{"formula": "Y2ScAl", "sg": "Imm2", "xc": "DFT-r2SCAN", "spectral reflectance R(λ) at 450 nm [%]": 53, "spectral reflectance R(λ) at 550 nm [%]": 54, "spectral reflectance R(λ) at 633 nm [%]": 52, "spectral reflectance R(λ) at 650 nm [%]": 53}
{"formula": "rhombohedral ordered Mg1.5Zn3.5Al", "sg": "R-3m", "xc": "DFT-r2SCAN", "spectral reflectance R(λ) at 450 nm [%]": 79, "spectral reflectance R(λ) at 550 nm [%]": 77, "spectral reflectance R(λ) at 633 nm [%]": 78, "spectral reflectance R(λ) at 650 nm [%]": 79}
{"formula": "tetragonal Ga7AuY2", "sg": "P4mm", "xc": "DFT-r2SCAN", "spectral reflectance R(λ) at 450 nm [%]": 60, "spectral reflectance R(λ) at 550 nm [%]": 63, "spectral reflectance R(λ) at 633 nm [%]": 66, "spectral reflectance R(λ) at 650 nm [%]": 66}
{"formula": "tetragonal Al3AgSr2Ge4", "sg": "P-4m2", "xc": "DFT-r2SCAN", "spectral reflectance R(λ) at 450 nm [%]": 54, "spectral reflectance R(λ) at 550 nm [%]": 51, "spectral reflectance R(λ) at 633 nm [%]": 51, "spectral reflectance R(λ) at 650 nm [%]": 51}
{"formula": "trigonal Cu3NiSr2Si2", "sg": "P3m1", "xc": "DFT-r2SCAN", "spectral reflectance R(λ) at 450 nm [%]": 42, "spectral reflectance R(λ) at 550 nm [%]": 50, "spectral reflectance R(λ) at 633 nm [%]": 55, "spectral reflectance R(λ) at 650 nm [%]": 56}
{"formula": "tetragonal ZnMo4Ta5", "sg": "P4/mmm", "xc": "DFT-r2SCAN", "spectral reflectance R(λ) at 450 nm [%]": 52, "spectral reflectance R(λ) at 550 nm [%]": 56, "spectral reflectance R(λ) at 633 nm [%]": 57, "spectral reflectance R(λ) at 650 nm [%]": 57}
{"formula": "Ba6AgIn5", "sg": "Cmmm", "xc": "DFT-r2SCAN", "spectral reflectance R(λ) at 450 nm [%]": 58, "spectral reflectance R(λ) at 550 nm [%]": 62, "spectral reflectance R(λ) at 633 nm [%]": 61, "spectral reflectance R(λ) at 650 nm [%]": 61}
{"formula": "hexagonal Al3AuRhNiHf3", "sg": "P-6", "xc": "DFT-r2SCAN", "spectral reflectance R(λ) at 450 nm [%]": 51, "spectral reflectance R(λ) at 550 nm [%]": 54, "spectral reflectance R(λ) at 633 nm [%]": 57, "spectral reflectance R(λ) at 650 nm [%]": 57}